formula & case & theory & remark & Gibbs free energy of TS2 (Ge–O bond formation) relative to the separated reactants at 25 °C [kJ/mol] \\
\hline
aqueous-phase F⁻ plus NH$_4$⁺ step cleaving the Ge-Ge bond of GeH(GeH$_3$)(OH)-GeH$_3$ (cluster representation of germanium) & adduct-free direct pathway, 1 M etchant as a preformed complex, 3 added explicit waters & ωB97M-V/C-PCM//B3LYP-D4 & this method missed its lab check; no saddle was found, so a constrained structure stands in for it & 126.9 \\